First-principles data

| formula | system | theory | remark | relative energy with respect to the polar structure [meV per 10-atom cell] |
|---|---|---|---|---|
| CuInP2S6 monolayer (CuInP2S6-type) | in a form that is antipolar, with alternate rows of cells reversed, on the polar form's lattice | LDA | not checked against measurements | -4.8 |